Within r²SCAN, Cu2IrO5 (P2_1/c) is found to have a formation energy of -0.7 eV/atom.

Within r²SCAN, Y2Pt3Si (P-1) is found to have a formation energy of -1.3 eV/atom.

Within r²SCAN, vanadium digermanide (P6_222) is found to have a formation energy of -0.1 eV/atom.

AgGa4P3Se2 (C2) was studied in r²SCAN+rVV10, where its formation energy equals -0.5 eV/atom.

Within r²SCAN+rVV10, TiMn3RuP4 (P21/m) is found to have a formation energy of -0.7 eV/atom.

Within r²SCAN, L21 Fe2VGe is found to have a formation energy of -0.1 eV/atom.

Within r²SCAN+rVV10, NaBi2SbO6 (Pbcn) is found to have a formation energy of -1.6 eV/atom.

Mn3C6N8S3 (P-6) was studied in r²SCAN+U+rVV10, where its formation energy equals 0.0 eV/atom.